Calculated properties

Ni₃Zn₂Al (space group Cmmm) by DFT-PBEsol → bulk modulus 173 GPa
InAl₃P₃Sb (space group Amm2) by PET-OMat-S (machine-learned potential) → bulk modulus 62 GPa